DFT results

At the PBEsol, with independent particles level, Y6As5 (C2/m) (gap: HSE06) shows a film thickness required to reach an optical density of 3 at 193 nm of 50 nm, an optical constant n of the film at a wavelength of 193 nm of 1.62 and a thin-film extinction coefficient (k) at λ = 193 nm of 2.14. According to r2SCAN, with independent particles, Hf3CuSi3 (C2/m, No. 12) (gap: HSE06) has a film thickness required to reach an optical density of 3 at 193 nm of 43 nm, an optical constant n of the film at a wavelength of 193 nm of 2.07 and a thin-film extinction coefficient (k) at λ = 193 nm of 2.42. At the r2SCAN, with independent particles level, Y4Si3 (I-43d, No. 220) (gap: HSE06) shows a film thickness required to reach an optical density of 3 at 193 nm of 50 nm, an optical constant n of the film at a wavelength of 193 nm of 1.68 and a thin-film extinction coefficient (k) at λ = 193 nm of 2.13. According to PBEsol, with independent particles, Ti5Ga3O (P63/mcm) (gap: HSE06) has a film thickness required to reach an optical density of 3 at 193 nm of 45 nm, an optical constant n of the film at a wavelength of 193 nm of 1.78 and a thin-film extinction coefficient (k) at λ = 193 nm of 2.37. At the r2SCAN+rVV10, with independent particles level, LaRhBi2 (P4/nmm) (gap: HSE06) shows a film thickness required to reach an optical density of 3 at 193 nm of 57 nm, an optical constant n of the film at a wavelength of 193 nm of 1.66 and a thin-film extinction coefficient (k) at λ = 193 nm of 1.88. At the r2SCAN, with independent particles level, Sc2CuSi2 (C2/m, No. 12) (gap: HSE06) shows a film thickness required to reach an optical density of 3 at 193 nm of 46 nm, an optical constant n of the film at a wavelength of 193 nm of 1.69 and a thin-film extinction coefficient (k) at λ = 193 nm of 2.33. At the r2SCAN, with independent particles level, MnIr2Al4 (R-3m, No. 166) (gap: HSE06) shows a film thickness required to reach an optical density of 3 at 193 nm of 58 nm, an optical constant n of the film at a wavelength of 193 nm of 2.14 and a thin-film extinction coefficient (k) at λ = 193 nm of 1.81. According to r2SCAN, with independent particles, GdMgSn (I4/mmm) (gap: HSE06) has a film thickness required to reach an optical density of 3 at 193 nm of 53 nm, an optical constant n of the film at a wavelength of 193 nm of 0.91 and a thin-film extinction coefficient (k) at λ = 193 nm of 2.15. According to PBEsol, with independent particles, Zr3Co4Ge2Si2 (Immm) (gap: HSE06) has a film thickness required to reach an optical density of 3 at 193 nm of 44 nm, an optical constant n of the film at a wavelength of 193 nm of 2.01 and a thin-film extinction coefficient (k) at λ = 193 nm of 2.39. At the r2SCAN, with independent particles level, V5GeB2 (I4/mcm, No. 140) (gap: HSE06) shows a film thickness required to reach an optical density of 3 at 193 nm of 52 nm, an optical constant n of the film at a wavelength of 193 nm of 1.61 and a thin-film extinction coefficient (k) at λ = 193 nm of 2.07. According to r2SCAN with the gap of HSE06, with independent particles, ZnMn2O4 (I41/amd) (gap: HSE06) has a film thickness required to reach an optical density of 3 at 193 nm of 99 nm, an optical constant n of the film at a wavelength of 193 nm of 2.69 and a thin-film extinction coefficient (k) at λ = 193 nm of 1.04. According to r2SCAN, with independent particles, V2FeB2 (P4/mbm, No. 127) (gap: HSE06) has a film thickness required to reach an optical density of 3 at 193 nm of 49 nm, an optical constant n of the film at a wavelength of 193 nm of 1.63 and a thin-film extinction coefficient (k) at λ = 193 nm of 2.20. At the PBEsol, with independent particles level, ScTiN2 (R-3m, No. 166) (gap: HSE06) shows a film thickness required to reach an optical density of 3 at 193 nm of 52 nm, an optical constant n of the film at a wavelength of 193 nm of 2.33 and a thin-film extinction coefficient (k) at λ = 193 nm of 1.99. According to r2SCAN, with independent particles, BaAgGa6 (P4/mmm, No. 123) (gap: HSE06) has a film thickness required to reach an optical density of 3 at 193 nm of 61 nm, an optical constant n of the film at a wavelength of 193 nm of 0.66 and a thin-film extinction coefficient (k) at λ = 193 nm of 1.90. At the r2SCAN, with independent particles level, MnGa2 (P4/mmm) (gap: HSE06) shows a film thickness required to reach an optical density of 3 at 193 nm of 45 nm, an optical constant n of the film at a wavelength of 193 nm of 1.37 and a thin-film extinction coefficient (k) at λ = 193 nm of 2.43. At the r2SCAN with the gap of VASP's r2SCAN, with independent particles level, double perovskite Sr2CuIrO6 (gap: own) shows a film thickness required to reach an optical density of 3 at 193 nm of 175 nm, an optical constant n of the film at a wavelength of 193 nm of 1.62 and a thin-film extinction coefficient (k) at λ = 193 nm of 0.61. At the r2SCAN, with independent particles level, HfTi2N4 (Cmcm) (gap: HSE06) shows a film thickness required to reach an optical density of 3 at 193 nm of 56 nm, an optical constant n of the film at a wavelength of 193 nm of 2.49 and a thin-film extinction coefficient (k) at λ = 193 nm of 1.85. According to r2SCAN, with independent particles, YCoSb2 (P4/nmm, No. 129) (gap: HSE06) has a film thickness required to reach an optical density of 3 at 193 nm of 47 nm, an optical constant n of the film at a wavelength of 193 nm of 1.59 and a thin-film extinction coefficient (k) at λ = 193 nm of 2.27. At the r2SCAN+rVV10, with independent particles level, In5Te6 (C2/m, No. 12) (gap: HSE06) shows a film thickness required to reach an optical density of 3 at 193 nm of 65 nm, an optical constant n of the film at a wavelength of 193 nm of 1.34 and a thin-film extinction coefficient (k) at λ = 193 nm of 1.69. At the r2SCAN+rVV10, with independent particles level, La6FeTl2 (P-62m) (gap: HSE06) shows a film thickness required to reach an optical density of 3 at 193 nm of 58 nm, an optical constant n of the film at a wavelength of 193 nm of 0.97 and a thin-film extinction coefficient (k) at λ = 193 nm of 1.97. At the r2SCAN, with independent particles level, Co3Al2B2 (Cmmm, No. 65) (gap: HSE06) shows a film thickness required to reach an optical density of 3 at 193 nm of 48 nm, an optical constant n of the film at a wavelength of 193 nm of 2.44 and a thin-film extinction coefficient (k) at λ = 193 nm of 2.16. According to PBEsol, with independent particles, LaAgIn5 (P4/mmm, No. 123) (gap: HSE06) has a film thickness required to reach an optical density of 3 at 193 nm of 64 nm, an optical constant n of the film at a wavelength of 193 nm of 0.56 and a thin-film extinction coefficient (k) at λ = 193 nm of 1.85. According to r2SCAN+D4, with independent particles, SbTe (P-3m1, No. 164) (gap: HSE06) has a film thickness required to reach an optical density of 3 at 193 nm of 82 nm, an optical constant n of the film at a wavelength of 193 nm of 1.24 and a thin-film extinction coefficient (k) at λ = 193 nm of 1.34. According to r2SCAN, with independent particles, MAX-phase Ti2GaN (gap: HSE06) has a film thickness required to reach an optical density of 3 at 193 nm of 42 nm, an optical constant n of the film at a wavelength of 193 nm of 1.49 and a thin-film extinction coefficient (k) at λ = 193 nm of 2.56. According to r2SCAN, with independent particles, Y2RhSi2 (C2/m, No. 12) (gap: HSE06) has a film thickness required to reach an optical density of 3 at 193 nm of 56 nm, an optical constant n of the film at a wavelength of 193 nm of 1.82 and a thin-film extinction coefficient (k) at λ = 193 nm of 1.92. At the r2SCAN+rVV10, with independent particles level, PrNi2Sn2 (I4/mmm, No. 139) (gap: HSE06) shows a film thickness required to reach an optical density of 3 at 193 nm of 45 nm, an optical constant n of the film at a wavelength of 193 nm of 1.53 and a thin-film extinction coefficient (k) at λ = 193 nm of 2.41. At the r2SCAN+D4, with independent particles level, As8Se3 (R-3m, No. 166) (gap: HSE06) shows a film thickness required to reach an optical density of 3 at 193 nm of 52 nm, an optical constant n of the film at a wavelength of 193 nm of 0.79 and a thin-film extinction coefficient (k) at λ = 193 nm of 2.18. According to r2SCAN, with independent particles, YRu3B2 (P6/mmm, No. 191) (gap: HSE06) has a film thickness required to reach an optical density of 3 at 193 nm of 59 nm, an optical constant n of the film at a wavelength of 193 nm of 1.99 and a thin-film extinction coefficient (k) at λ = 193 nm of 1.79. At the r2SCAN, with independent particles level, V5C2 (C2/c, No. 15) (gap: HSE06) shows a film thickness required to reach an optical density of 3 at 193 nm of 40 nm, an optical constant n of the film at a wavelength of 193 nm of 1.88 and a thin-film extinction coefficient (k) at λ = 193 nm of 2.62. According to r2SCAN, with independent particles, U3Ni3Sn4 (I-43d) (gap: HSE06) has a film thickness required to reach an optical density of 3 at 193 nm of 47 nm, an optical constant n of the film at a wavelength of 193 nm of 1.56 and a thin-film extinction coefficient (k) at λ = 193 nm of 2.29. According to r2SCAN, with independent particles, TiW2Si6 (C222) (gap: HSE06) has a film thickness required to reach an optical density of 3 at 193 nm of 28 nm, an optical constant n of the film at a wavelength of 193 nm of 2.37 and a thin-film extinction coefficient (k) at λ = 193 nm of 3.58. At the r2SCAN+U with the gap of HSE06, with independent particles level, copper metavanadate (P-1, No. 2) (gap: HSE06) shows a film thickness required to reach an optical density of 3 at 193 nm of 85 nm, an optical constant n of the film at a wavelength of 193 nm of 2.42 and a thin-film extinction coefficient (k) at λ = 193 nm of 1.21.